Crystal & System & Theory & Remark & Mixing enthalpy ΔH$_{mix}$ with respect to Zn$_{2}$PI and Zn$_{2}$PCl in the same 2D structure [meV/atom] \\
\hline
Zn6P3ICl2 & sheet & GGA-PBEsol & doubtful: the cell and its end members may not have kept one structure & -8.927 \\